Calculations on Hf4CoAg(110) surface in P4/mmm, tetragonal (film thickness 8.9 Å) with PBEsol yield a magnetic moment per atom of 0.00 μ_B/atom.
Calculations on Sr2UCu2S5 in C2/m, monoclinic with optPBE-vdW yield a magnetic moment per atom of 0.20 μ_B/atom.
With r2SCAN, we obtain for the (110) surface of V2FeGa in Ama2 (5.6 Å film) (remark: doubtful) a magnetic moment per atom of 0.33 μ_B/atom.
Calculations on LaCoSb2 in P4/nmm, tetragonal with WC yield a magnetic moment per atom of 0.24 μ_B/atom.
Calculations on the (0001) surface of DyOF in R-3m (6.3 Å film) with PBEsol+SOC yield a magnetic moment per atom of 1.64 μ_B/atom.
With r2SCAN, we obtain for Pt8CoAuZn6 in Cmmm a magnetic moment per atom of 0.15 μ_B/atom.
Calculations on Fe3Co2Pd(101) surface in P4/mmm, tetragonal (film thickness 10.4 Å) with optB88-vdW yield a magnetic moment per atom of 2.07 μ_B/atom.
With AM05, we obtain for Mn3Ni2(001) surface in P4/mmm, tetragonal (film thickness 7.6 Å) a magnetic moment per atom of 2.16 μ_B/atom.
With WC, we obtain for Co3Ag2Al in C2/m, monoclinic a magnetic moment per atom of 0.77 μ_B/atom.
Calculations on Rb4IrO4 in I4/m, tetragonal with HISS (remark: not the ground state) yield a magnetic moment per atom of 0.33 μ_B/atom.
With optB86b-vdW, we obtain for V2CrRh5 in Amm2, orthorhombic (remark: not the ground state) a magnetic moment per atom of 0.26 μ_B/atom.
With HISS, we obtain for Sc2Co3Ga(10-10) surface in P63/mmc, hexagonal (film thickness 4.3 Å) a magnetic moment per atom of 0.71 μ_B/atom.